Simulation summary

* wurtzite GaN, complex of F in an interstitial position and As substituting for N, charge 0, spin 1/2, about Cs symmetry, nucleus: Ga with 3 N at 1.93 to 1.94 Å and 1 As at 2.30 Å, 2.3 Å from the atom with the most spin, mean of 2 alike: PBEsol on HSE06 geometries (remark: this charge is never the stable one; the isotropic part lacks core polarization) A_iso(⁶⁹Ga) -6.84 MHz, ⁶⁹Ga anisotropic hyperfine parameter b (A∥ = a + 2b) 2.03 MHz